- MoSi2-type AlAu2: r2SCAN ΔEf -0.3 eV atom⁻¹ [measured: AlAu2 (γ): formation enthalpy -104.7 kJ/mol]
- PbSn4SeTe4 [R3m]: SevenNet-0 (machine-learned potential) ΔEf -0.4 eV atom⁻¹